Simulation summary

Crystal	Space group	Method	Result
tetragonal InB₄PSb₄	I-4	GW (G0W0@HSE06)	theoretical smallest direct gap 1.728 eV
orthorhombic ordered Nb₂Al₀.₅Ga₀.₅	Cmmm	PBEsol	density of states within about 0.2 eV of the Fermi level 1.010 states/eV per atom